Computed values

amorphous InGaZnO4 quenched at 3 K/ps, Zn atom (neighbours O at 1.93, 1.97, 2.09 and 2.19 Å; H at 1.82 Å; nearest metal In at 2.95 Å; 1.82 Å from the defect) at interstitial H (charge -1; as H on metal; nearest metals Zn at 1.8 Å, In at 2.0 Å, In at 2.4 Å, Ga at 2.7 Å and Ga at 2.7 Å) | r2SCAN ΔSCF (remark: not checked against measurements; a learned potential made the glass; usually not the lowest form at this charge; without the cell's charged background, about 0.2 eV higher per unit of positive charge) | Zn 2p chemical shift in binding energy, referenced to the average of all Zn sites in the defect-free film: -0.25 eV